Relaxed structures from a DFT study of the aqueous equilibrium [Zr(OH)2(H2O)6]²⁺ + C2H5NO2 ⇌ [Zr(C2H4NO2)(OH)(H2O)4]²⁺ + 3 H2O; ligand, in any protonation state: acetohydroxamate

They can include metastable forms and fragments. Learned potentials proposed many of the starting structures.

A dissolved species (2 C, 13 H, 1 N, 7 O and 1 Zr atoms, charge +2, singlet), relaxed in B3LYP-D4 in a continuum of water:
24
pbc="F F F"
Zr 0.151 0.742 -0.172
C -0.934 -3.489 -1.008
C -0.867 -2.055 -0.618
O 0.191 -1.347 -0.777
N -1.896 -1.436 -0.089
O -1.733 -0.131 0.233
H -1.918 -3.921 -0.789
H -0.154 -4.042 -0.463
H -0.721 -3.574 -2.085
O -1.213 2.29 0.755
O 2.289 0.112 -0.464
O -0.084 1.456 -1.952
O 1.487 2.587 0.197
O 0.734 0.338 1.988
H 0.138 0.602 2.709
H 2.554 -0.82 -0.381
H 1.647 2.882 1.109
H 0.069 2.132 -2.624
H -2.032 1.991 1.185
H 3.021 0.663 -0.14
H -2.807 -1.855 0.103
H 1.642 0.476 2.308
H 1.29 3.386 -0.321
H -0.853 3.014 1.294

A dissolved species (2 C, 15 H, 1 N, 8 O and 1 Zr atoms, charge +2, singlet), relaxed in B3LYP-D4 in a continuum of water:
27
pbc="F F F"
Zr 0.234 0.626 -0.525
C -1.179 -2.216 2.66
C -0.6 -1.515 1.48
O -0.714 -0.254 1.309
N 0.06 -2.181 0.556
O 0.562 -1.487 -0.493
H -2.266 -2.039 2.682
H -0.982 -3.296 2.63
H -0.748 -1.786 3.577
O 2.389 0.293 -1.3
O -0.737 2.268 0.773
O 1.737 0.973 1.144
O -0.033 -0.087 -2.711
O -1.971 0.405 -1.03
O 0.53 2.36 -1.499
H 0.222 -3.189 0.567
H 2.641 -0.642 -1.388
H 2.626 0.72 -2.14
H -1.053 3.05 0.292
H -1.442 2.002 1.386
H 1.422 1.385 1.965
H 2.574 1.408 0.91
H 0.498 0.37 -3.384
H 0.119 -1.038 -2.843
H -2.269 0.711 -1.902
H -2.627 0.708 -0.38
H 1.006 2.451 -2.336

A dissolved species (2 C, 11 H, 1 N, 6 O and 1 Zr atoms, charge +2, singlet), relaxed in B3LYP-D4 in a continuum of water:
21
pbc="F F F"
Zr 0.245 -0.901 0.798
C -0.241 2.191 -2.366
C 0.153 1.074 -1.468
O -0.479 0.789 -0.392
N 1.191 0.307 -1.741
O 1.471 -0.685 -0.865
H 0.425 2.268 -3.235
H -1.276 2.025 -2.703
H -0.219 3.131 -1.793
O -1.44 -0.513 2.223
O -1.292 -2.131 -0.189
O 1.248 0.602 2.059
O 1.287 -2.372 1.448
H 1.996 -3.025 1.509
H -2.364 -0.686 1.973
H -1.612 -2.966 0.195
H 1.02 1.547 2.019
H 1.799 0.396 -2.556
H -2.031 -1.73 -0.68
H 1.558 0.411 2.962
H -1.439 0.269 2.802

A dissolved species (2 C, 13 H, 1 N, 7 O and 1 Zr atoms, charge +2, singlet), relaxed in B3LYP-D4 in a continuum of water:
24
pbc="F F F"
Zr 0.094 0.256 -0.754
C 1.399 -0.812 3.361
C 0.884 -0.178 2.117
O 0.92 -0.767 0.978
N 0.36 1.026 2.123
O -0.082 1.514 0.941
H 2.463 -1.056 3.222
H 1.279 -0.153 4.23
H 0.854 -1.754 3.53
O 0.269 -1.936 -1.217
O -0.615 0.048 -2.936
O -0.88 2.208 -1.36
O 1.795 0.768 -1.514
O -2.056 -0.385 -0.37
H -2.515 -1.021 -0.944
H 2.355 0.972 -2.273
H -0.231 -2.361 -1.934
H -1.447 -0.414 -3.134
H -1.442 2.223 -2.153
H 0.261 1.625 2.944
H 0.332 -2.571 -0.484
H 0.035 -0.258 -3.59
H -1.315 2.752 -0.683
H -2.715 0.277 -0.101

A dissolved species with 12 outer waters (2 C, 37 H, 1 N, 19 O and 1 Zr atoms, charge +2, singlet), relaxed in B3LYP-D4 in a continuum of water:
60
pbc="F F F"
Zr 0.884 -1.091 0.082
C 2.374 -1.58 4.264
C 1.938 -1.1 2.924
O 1.577 -1.904 1.993
N 1.898 0.178 2.638
O 1.494 0.504 1.381
H 3.228 -2.262 4.14
H 2.657 -0.746 4.919
H 1.55 -2.149 4.724
O 0.039 -3.181 0.384
O -0.121 -1.681 -1.922
O 0.768 0.778 -1.093
O 2.572 -1.544 -0.82
O -1.205 -0.556 0.716
H -1.977 -0.65 0.095
H 2.707 -1.728 -1.768
H -0.703 -3.454 -0.206
H -0.609 -0.975 -2.426
H 1.096 0.817 -2.038
H 2.165 0.971 3.256
H -0.355 -3.232 1.294
H -0.765 -2.429 -1.887
H -0.051 1.344 -1.023
H -1.372 0.225 1.325
O -1.442 2.581 -3.64
H -1.389 2.684 -2.661
H -0.575 2.859 -3.973
O 1.876 3.196 1.247
H 2.455 3.503 0.533
H 1.779 2.219 1.124
O 2.61 2.615 3.876
H 2.412 3.046 3.014
H 1.964 2.984 4.497
O -1.586 1.392 2.451
H -2.509 1.465 2.735
H -1.348 2.284 2.102
O -1.775 -0.092 -3.314
H -1.63 0.868 -3.523
H -2.003 -0.518 -4.154
O -1.41 2.323 -0.925
H -1.265 2.933 -0.159
H -2.167 1.767 -0.68
O -3.152 -0.937 -1.093
H -4.051 -0.596 -0.975
H -2.808 -0.542 -1.932
O -0.765 3.74 1.278
H -1.006 4.644 1.529
H 0.226 3.695 1.271
O -1.379 -2.744 2.654
H -2.235 -3.198 2.678
H -1.547 -1.915 2.163
O 1.723 0.857 -3.571
H 1.025 1.11 -4.195
H 1.899 -0.096 -3.755
O 2.095 -1.861 -3.604
H 1.227 -2.038 -3.183
H 2.189 -2.501 -4.325
O -2.061 -3.455 -1.318
H -2.473 -4.125 -1.883
H -2.692 -2.703 -1.238

A dissolved species with 12 outer waters (2 C, 37 H, 1 N, 19 O and 1 Zr atoms, charge +2, singlet), relaxed in B3LYP-D4 in a continuum of water:
60
pbc="F F F"
Zr 0.244 -0.725 0.566
C 0.918 -1.279 4.94
C 0.62 -0.784 3.568
O 0.664 -1.547 2.54
N 0.29 0.467 3.356
O 0.052 0.82 2.061
H 1.936 -1.697 4.954
H 0.835 -0.478 5.685
H 0.215 -2.089 5.186
O -0.163 -2.912 0.462
O 0.222 -1.194 -1.66
O 0.013 1.235 -0.499
O 2.222 -0.791 0.216
O -1.972 -0.755 0.389
H -2.371 -0.898 -0.519
H 2.624 -0.741 -0.665
H -0.731 -3.24 -0.294
H -0.635 -1.218 -2.117
H -0.591 1.297 -1.301
H 0.277 1.243 4.05
H 0.699 -3.408 0.45
H 0.866 -0.685 -2.231
H -0.137 2.04 0.02
H -2.387 0.061 0.781
O -2.735 -1.05 -2.118
H -3.675 -1.18 -2.395
H -2.466 -0.148 -2.417
O 0.519 2.872 4.797
H -0.299 3.351 5
H 0.852 3.274 3.966
O 0.033 1.164 -4.725
H 0.822 0.824 -4.237
H 0.323 1.993 -5.136
O 3.242 2.183 -1.891
H 2.743 3.004 -2.02
H 3.308 2.07 -0.907
O -2.651 1.484 1.704
H -2.798 2.269 1.154
H -1.694 1.5 1.922
O -5.333 -1.416 -2.874
H -5.902 -1.697 -2.139
H -5.438 -2.112 -3.542
O -1.587 1.385 -2.599
H -2.125 2.19 -2.633
H -1.034 1.382 -3.429
O 1.451 3.244 2.144
H 0.855 2.48 1.986
H 1.098 3.962 1.596
O -1.843 -3.681 -1.462
H -1.433 -4.143 -2.209
H -2.154 -2.828 -1.829
O 2.42 -3.686 0.557
H 2.612 -2.732 0.446
H 2.801 -4.112 -0.226
O 3.433 1.704 0.794
H 2.806 2.29 1.271
H 2.987 0.829 0.76
O 1.996 0.139 -3.108
H 2.69 -0.412 -3.501
H 2.467 0.883 -2.637

A dissolved species with 12 outer waters (2 C, 39 H, 1 N, 20 O and 1 Zr atoms, charge +2, singlet), relaxed in B3LYP-D4 in a continuum of water:
63
pbc="F F F"
Zr -0.542 -0.014 0.296
C -1.631 -2.907 3.573
C -1.135 -2.201 2.356
O -1.31 -0.949 2.177
N -0.492 -2.857 1.419
O -0.062 -2.137 0.347
H -2.721 -2.774 3.644
H -1.39 -3.977 3.549
H -1.176 -2.446 4.464
O 1.622 -0.107 -0.296
O -2.07 1.373 1.387
O 0.675 0.878 1.93
O -0.617 -0.659 -1.918
O -2.648 -0.673 -0.261
O -0.478 1.781 -0.784
H -0.261 -3.869 1.407
H 2.059 -0.991 -0.437
H 2.056 0.537 -0.908
H -2.211 2.253 0.964
H -1.839 1.581 2.322
H 0.211 1.326 2.683
H 1.508 1.403 1.752
H 0.14 -0.393 -2.508
H -0.725 -1.636 -2.073
H -2.998 -0.349 -1.139
H -3.301 -0.42 0.411
H -0.382 1.699 -1.744
O 1.398 -0.074 -3.6
H 1.14 0.3 -4.456
H 1.978 0.596 -3.166
O -3.185 0.138 -2.746
H -3.348 1.09 -2.825
H -2.214 0.037 -2.82
O 2.535 -2.607 -0.575
H 1.649 -2.779 -0.195
H 2.416 -2.76 -1.541
O -0.604 4.638 2.399
H -1.109 4.453 1.574
H -1.016 5.428 2.779
O 2.848 1.608 -2.029
H 2.517 2.456 -1.644
H 3.814 1.634 -1.968
O -0.856 2.253 3.65
H -0.957 2.258 4.613
H -0.77 3.196 3.351
O 1.587 3.521 -0.593
H 1.299 4.43 -0.761
H 0.768 2.956 -0.597
O -0.58 -3.34 -2.168
H 0.297 -3.319 -2.611
H -0.371 -3.258 -1.216
O 2.792 2.435 1.586
H 2.464 2.945 0.806
H 3.583 1.971 1.272
O 1.928 -2.769 -3.271
H 1.831 -1.817 -3.511
H 2.455 -3.177 -3.975
O -1.949 3.788 0.124
H -1.399 3.163 -0.421
H -2.611 4.178 -0.465
O 0.268 -5.548 1.115
H -0.106 -5.898 0.291
H 1.229 -5.596 0.982

A dissolved species with 12 outer waters (2 C, 39 H, 1 N, 20 O and 1 Zr atoms, charge +2, singlet), relaxed in B3LYP-D4 in a continuum of water:
63
pbc="F F F"
Zr 0.385 -0.183 0.387
C -0.381 -2.513 4.168
C -0.014 -2.014 2.812
O -0.259 -0.822 2.435
N 0.585 -2.797 1.94
O 0.869 -2.273 0.724
H -1.468 -2.404 4.304
H -0.095 -3.564 4.307
H 0.12 -1.89 4.925
O 2.385 -0.391 -0.64
O -0.691 1.578 1.596
O 1.962 0.578 1.74
O -0.03 -1.268 -1.631
O -1.826 -0.564 0.16
O 0.347 1.445 -0.902
H 0.829 -3.774 2.098
H 2.817 -1.28 -0.627
H 2.491 -0.028 -1.562
H -1.043 2.287 1.009
H -1.485 1.227 2.064
H 1.695 1.034 2.581
H 2.755 1.074 1.379
H -0.698 -1.996 -1.552
H 0.74 -1.659 -2.117
H -2.277 -0.009 -0.562
H -2.346 -0.386 0.981
H 0.315 1.243 -1.856
O -2.997 0.953 -1.607
H -3.97 0.933 -1.447
H -2.694 1.837 -1.31
O 2.732 0.719 -3.089
H 1.826 0.765 -3.459
H 2.862 1.598 -2.674
O -1.964 -3.088 -1.071
H -2.237 -2.363 -0.473
H -2.686 -3.17 -1.713
O 2.605 2.895 -1.298
H 1.736 2.465 -1.076
H 2.415 3.834 -1.44
O 3.133 -3.026 -0.644
H 2.31 -3.023 -0.106
H 2.812 -3.048 -1.568
O -0.024 0.627 -3.69
H -0.809 1.115 -3.978
H -0.348 -0.12 -3.148
O -1.616 3.126 -0.482
H -1.458 4.06 -0.685
H -0.806 2.623 -0.785
O 0.955 1.946 3.835
H 0.243 2.12 3.187
H 1.381 2.804 3.986
O 3.996 2.039 0.875
H 3.595 2.421 0.053
H 4.752 1.515 0.571
O -3.023 0.333 2.443
H -3.888 0.769 2.401
H -3.04 -0.209 3.248
O -5.727 0.787 -1.192
H -5.952 0.1 -0.545
H -6.119 1.597 -0.83
O 2.021 -2.301 -3.117
H 1.768 -2.76 -3.933
H 2.53 -1.523 -3.403
